Calculated properties

Formula  Method  Remark  Result
a-TiO2-SiO2-HfO2 (37 mol% SiO2 and 24 mol% HfO2, balance TiO2)  r²SCAN+rVV10  a learned potential made the glass  mean Born charge (Hf) 4.96 e; mean Born charge (O) -2.16 e; mean Born charge (Si) 3.74 e; mean Born charge (Ti) 4.51 e
amorphous Hf58Nb20Y12La10 oxide  r²SCAN+rVV10  a learned potential made the glass  mean Born charge (Hf) 5.04 e; mean Born charge (La) 4.39 e; mean Born charge (Nb) 5.66 e; mean Born charge (O) -2.49 e; mean Born charge (Y) 4.02 e
amorphous Si43Y26Al24B7 oxynitride with 20% N  r²SCAN+rVV10  a learned potential made the glass  mean Born charge (Al) 2.73 e; mean Born charge (B) 2.11 e; mean Born charge (N) -2.25 e; mean Born charge (O) -1.94 e; mean Born charge (Si) 3.19 e; mean Born charge (Y) 3.66 e
a-SiO2-B2O3-Na2O (16.7 mol% B2O3 and 16.7 mol% Na2O, balance SiO2)  r²SCAN+rVV10  a learned potential made the glass; the cells have voids  mean Born charge (B) 2.12 e; mean Born charge (Na) 1.08 e; mean Born charge (O) -1.56 e; mean Born charge (Si) 3.08 e
a-In2O3-Al2O3-HfO2 (23 mol% HfO2 and 11.5 mol% Al2O3, balance In2O3)  r²SCAN+rVV10  a learned potential made the glass  mean Born charge (Al) 2.87 e; mean Born charge (Hf) 4.77 e; mean Born charge (In) 3.26 e; mean Born charge (O) -2.17 e
amorphous Zn79Ge21 oxide  r²SCAN+rVV10  a learned potential made the glass  mean Born charge (Ge) 3.30 e; mean Born charge (O) -1.94 e; mean Born charge (Zn) 2.09 e
a-Se89Ge11  r²SCAN+rVV10  a learned potential made the glass  mean Born charge (Ge) 2.35 e; mean Born charge (Se) -0.29 e
a-Si0.78B0.22O0.89N0.67  r²SCAN+rVV10  a learned potential made the glass  mean Born charge (B) 2.13 e; mean Born charge (N) -2.12 e; mean Born charge (O) -1.76 e; mean Born charge (Si) 3.22 e
a-Se60Ge25Sb15  r²SCAN+rVV10  a learned potential made the glass  mean Born charge (Ge) 2.44 e; mean Born charge (Sb) 2.65 e; mean Born charge (Se) -1.67 e
a-ZnO-SnO2-Al2O3-Ga2O3 (32.6 mol% SnO2, 6.7 mol% Al2O3 and 5.6 mol% Ga2O3, balance ZnO)  r²SCAN+rVV10  a learned potential made the glass  mean Born charge (Al) 2.83 e; mean Born charge (Ga) 2.90 e; mean Born charge (O) -2.01 e; mean Born charge (Sn) 3.90 e; mean Born charge (Zn) 2.15 e
a-Se65As35  r²SCAN+rVV10  a learned potential made the glass  mean Born charge (As) 1.78 e; mean Born charge (Se) -0.96 e
amorphous Ga94Hf6 oxide  r²SCAN+rVV10  a learned potential made the glass  mean Born charge (Ga) 2.99 e; mean Born charge (Hf) 4.74 e; mean Born charge (O) -2.02 e
a-Hf0.59Si0.23Y0.18O1.3N0.41  r²SCAN+rVV10  a learned potential made the glass  mean Born charge (Hf) 4.76 e; mean Born charge (N) -2.84 e; mean Born charge (O) -2.41 e; mean Born charge (Si) 3.43 e; mean Born charge (Y) 3.89 e
a-La2O3-Nb2O5 (50 mol% Nb2O5, balance La2O3)  r²SCAN+rVV10  a learned potential made the glass  mean Born charge (La) 4.39 e; mean Born charge (Nb) 5.43 e; mean Born charge (O) -2.46 e
amorphous Ga50In27Sn23 oxide  r²SCAN+rVV10  a learned potential made the glass  mean Born charge (Ga) 3.02 e; mean Born charge (In) 3.31 e; mean Born charge (O) -2.07 e; mean Born charge (Sn) 4.01 e
a-As38Se33Si29  r²SCAN+rVV10  a learned potential made the glass  mean Born charge (As) -0.16 e; mean Born charge (Se) -1.38 e; mean Born charge (Si) 1.78 e
amorphous Y2O3-doped SiO2 (14.3 mol% Y2O3)  r²SCAN+rVV10  a learned potential made the glass  mean Born charge (O) -1.77 e; mean Born charge (Si) 3.26 e; mean Born charge (Y) 3.56 e
amorphous B2O3/Li2O-doped SiO2 (16 mol% B2O3 and 7.4 mol% Li2O)  r²SCAN+rVV10  a learned potential made the glass  mean Born charge (B) 2.27 e; mean Born charge (Li) 1.06 e; mean Born charge (O) -1.61 e; mean Born charge (Si) 3.23 e
a-Al0.76Ba0.12Sr0.12O0.82N0.37  r²SCAN+rVV10  a learned potential made the glass  mean Born charge (Al) 2.50 e; mean Born charge (Ba) 2.68 e; mean Born charge (N) -2.28 e; mean Born charge (O) -2.02 e; mean Born charge (Sr) 2.48 e
amorphous Sb28Si20Te30Se22  r²SCAN+rVV10  a learned potential made the glass  mean Born charge (Sb) 1.33 e; mean Born charge (Se) -1.76 e; mean Born charge (Si) 1.99 e; mean Born charge (Te) -1.30 e
a-Te40Si37Se23  r²SCAN+rVV10  a learned potential made the glass  mean Born charge (Se) -1.36 e; mean Born charge (Si) 1.73 e; mean Born charge (Te) -0.81 e
amorphous Al41Si32Ba27 oxynitride with 19% N  r²SCAN+rVV10  a learned potential made the glass  mean Born charge (Al) 2.57 e; mean Born charge (Ba) 2.64 e; mean Born charge (N) -2.20 e; mean Born charge (O) -1.90 e; mean Born charge (Si) 3.01 e
a-Nb2O5-TiO2 (38.7 mol% TiO2, balance Nb2O5)  r²SCAN+rVV10  a learned potential made the glass  mean Born charge (Nb) 6.33 e; mean Born charge (O) -2.57 e; mean Born charge (Ti) 5.40 e
a-Si0.62B0.27Ba0.11O1.3N0.3  r²SCAN+rVV10  a learned potential made the glass  mean Born charge (B) 2.10 e; mean Born charge (Ba) 2.60 e; mean Born charge (N) -1.99 e; mean Born charge (O) -1.71 e; mean Born charge (Si) 3.20 e
a-Al2O3-TiO2 (37.4 mol% TiO2, balance Al2O3)  r²SCAN+rVV10  a learned potential made the glass  mean Born charge (Al) 2.94 e; mean Born charge (O) -2.01 e; mean Born charge (Ti) 4.24 e
a-S50Ge27Te23  r²SCAN+rVV10  a learned potential made the glass  mean Born charge (Ge) 2.58 e; mean Born charge (S) -1.41 e; mean Born charge (Te) -0.02 e
a-In2O3-ZnO-Al2O3 (43.8 mol% ZnO and 12.5 mol% Al2O3, balance In2O3)  r²SCAN+rVV10  a learned potential made the glass  mean Born charge (Al) 2.77 e; mean Born charge (In) 3.21 e; mean Born charge (O) -2.09 e; mean Born charge (Zn) 2.12 e
a-Hf0.59La0.32Sr0.09O1.07N0.46  r²SCAN+rVV10  a learned potential made the glass  mean Born charge (Hf) 4.52 e; mean Born charge (La) 4.16 e; mean Born charge (N) -3.13 e; mean Born charge (O) -2.63 e; mean Born charge (Sr) 2.58 e
a-Se52Ge40Te8  r²SCAN+rVV10  a learned potential made the glass  mean Born charge (Ge) 2.24 e; mean Born charge (Se) -1.57 e; mean Born charge (Te) -1.20 e
a-HfO2-TiO2 (41 mol% TiO2, balance HfO2)  r²SCAN+rVV10  a learned potential made the glass  mean Born charge (Hf) 5.22 e; mean Born charge (O) -2.55 e; mean Born charge (Ti) 4.89 e
amorphous Ga34In33Zn33 oxide  r²SCAN+rVV10  a learned potential made the glass  mean Born charge (Ga) 2.90 e; mean Born charge (In) 3.20 e; mean Born charge (O) -2.06 e; mean Born charge (Zn) 2.12 e
a-ZrO2-BaO (25 mol% BaO, balance ZrO2)  r²SCAN+rVV10  a learned potential made the glass  mean Born charge (Ba) 2.83 e; mean Born charge (O) -2.52 e; mean Born charge (Zr) 4.94 e